DFT results

Task: estimate the r2SCAN on HSE06 geometries result for O on N's site next to O on N's site in h-BN (P63/mmc) (at the measured lattice, charge +1, spin 1/2, about Cs symmetry, nucleus: N with 3 B at 1.42 to 1.46 Å, 2.89 Å from the atom with the most spin, mean of 2 alike).
Answer: ¹⁴N quadrupole coupling constant e²qQ/h 0.29 MHz and atomic spin population (Voronoi partitioning) 0.002 electrons

Task: estimate the r2SCAN on HSE06 geometries result for a Li-for-Al substitution in aluminium nitride (charge -1, spin 1/2, about C3v symmetry, nucleus: N with 3 Al at 1.89 Å and 1 Li at 2.37 Å, with the most spin).
Answer: ¹⁴N quadrupole coupling constant e²qQ/h 4.83 MHz and atomic spin population (Voronoi partitioning) 0.675 electrons